First-principles data

When Cs2BaKrO2 [R-3m, #166] is calculated with rev-vdW-DF2, the ρ_calc is 4.68 g/cm3 and the E_compound − E_competing phases is 8 meV per atom. We ran r2SCAN on SrMgGeO4 [Pnma] and found that its ρ_calc is 4.21 g/cm3 and its cohesive energy Ec is 5.32 eV atom⁻¹.